| crystal | case | method | remark | result |
|---|---|---|---|---|
| bare TiN(100) | surface Ti atom (bonded to 5 N, and to S of the adsorbate; 0.1 Å below the adsorbate-free surface's top heavy atom) beside intact adsorbed HexSH, coverage 0.86 per nm² | PBEsol ΔSCF on r²SCAN+rVV10 geometries | its lab check passed, but had no case like this; its calibration, in a metal, may not carry over | core-level Ti 2p3/2 binding energy (from the Fermi level, calibrated to one measured line) 454.81 eV |
| dissociation of adsorbed CHCHCHCC into adsorbed CCHCHCC and H on Mo/N-terminated β-Mo2N(001) | - | RPBE//rev-vdW-DF2 | not checked against measurements | reaction energy (each species adsorbed separately) 0.29 eV |
| atomic hydrogen on the Ru/Si-terminated (110) face of CsCl-structured RuSi | slab area 0.97 × 10⁻¹⁴ cm² per cell | rev-vdW-DF2 | - | work function (14.4 per nm²) 4.91 eV; mean Bader charge per adsorbate (14.4 per nm²) -0.15 e; work function (16.5 per nm²) 4.62 eV; mean Bader charge per adsorbate (16.5 per nm²) -0.15 e |
| gas-phase dissociation n-C4F9 → C2F5 + C2F4 | parent molecule: nonafluorobutyl radical | r²SCAN-D4//ωB97X-D3(BJ) | not checked against measurements | bond dissociation energy at 0 K 1.58 eV |
| low-density amorphous structure of InGaZnO4 at 5.24 grams per cubic centimetre | O atom (bonded to 1 In and 2 Ga at 1.82 to 2.05 Å), quenched, defect-free, sample ID 5 | HSE06 on r²SCAN geometries | such values missed their lab check; a learned potential made the glass | quadrupole coupling C_Q of ¹⁷O 5.27 MHz |
| 4H-SiC(0001) slab with every top-layer silicon atom terminated by one hydrogen atom | reaction Si-H* + MoO2Cl2 → Si-Cl* + MoHO2Cl, 0.98 nm² of surface per supercell | HSE06-D3(BJ)//r²SCAN+rVV10 | not checked against measurements; on the hexagonally stacked one of this polytype's two terraces | reaction energy (from the separated reactants to the adsorbed products) -0.17 eV; reaction energy (from the separated reactants to the separated products) 0.25 eV; desorption energy of the gaseous product 0.42 eV |
| a-Ta2O5 (4.7 OH/nm²) | reaction [C4H9S]* + Ru(tmm)(CO)3 → [C4H9S]Ru(tmm)(CO)2* + CO (Ru(tmm)(CO)3 = tricarbonyl(trimethylenemethane)ruthenium) at a full inhibitor layer of butanethiol (bound by BuSH + OH* → C4H9S* + H2O; 3.1 per nm²), 1.27 nm² of surface per supercell | r²SCAN+rVV10 | an unconfirmed saddle; one patch of a glass that a learned potential made; the slab has a lower form | reacting Ru-S distance at the transition state 3.32 Å; reacting Ru-C distance at the transition state 2.92 Å |
| SiCl4 adsorbed on the (111) facet of CoSi2 with Si as the terminating layer | - | r²SCAN+rVV10//rev-vdW-DF2 | the same calculation in rev-vdW-DF2 missed its lab check | adsorption energy (negative if bound) -0.42 eV; formation energy (against HCl(g), SiH4(g) and H2(g)) -3.74 eV |
| one Ni atom on free-standing single-layer h-BN with a one-ring hole of six atoms, mono-H-terminated at its 6 rim atoms | at the relaxed adatom position | r²SCAN+rVV10 | this method missed its lab check; the atom pulls one of the sheet's from its place | distance from the sheet's mid-plane 0.68 Å |
| gaseous tetrakis(dimethylamido)hafnium (Hf(NMe2)4) | Hf atom (bonded to 4 N), single molecule in vacuum | r²SCAN ΔSCF on r²SCAN+rVV10 geometries | its lab check passed, but lacked some of these elements; its calibration, in a metal, may not carry over; less sure for a transition metal in a compound | core-level Hf 4f7/2 binding energy (from the vacuum level, calibrated to one measured line) 20.19 eV |
| Al2SiO5 (amorphous) | reaction Si-O + NH3 → Si-NH2 + H-O of one molecule with one Si-O bond, at one Si–O–Al linkage of 156° chosen for a low-energy product, scissile bond 1.6 Å, 4 O around the attacked Si, 1 Si and 1 Al around the leaving O | r²SCAN+rVV10 | this method missed its lab check on reaction energies; a learned potential made the glass; other bonds change too; the search is unsure in glasses with a metal | free energy of reaction (each gas at 1 bar, 25 °C) 0.06 eV; free energy of reaction (each gas at 1 bar, 400 °C) 0.74 eV; free energy of reaction (each gas at 1 bar, 900 °C) 1.62 eV |
| a 4-atom Ag cluster on α-cristobalite SiO2(101) with 4.9 F per nm² | lowest form found, unreacted with the surface | rev-vdW-DF2 | the same calculation in r2SCAN+rVV10 missed its lab check | binding energy per atom against isolated adatoms (positive if bound) 1.13 eV; energy to detach one atom as an isolated adatom 1.96 eV; energy per atom relative to the bulk metal 1.48 eV; binding energy per atom against free atoms (positive if bound) 1.28 eV; energy to split into adsorbed clusters of 2 and 2 atoms 1.03 eV |